freestanding (011)-oriented monoclinic HfO2 (P21/c) thin film with a thickness of 8 cation layers, NH3 uptake: 1 per 37 Å² per face by r²SCAN+rVV10 (remark: not checked against measurements) → in-plane surface stress τ in the direction of the 5.09 Å cell vector (positive in tension) -2.53 N/m, tension-positive surface stress at right angles to the cell's 5.09 Å side 1.94 N/m, magnitude of the shear component of the surface stress along the 5.09 Å axis 0.04 N/m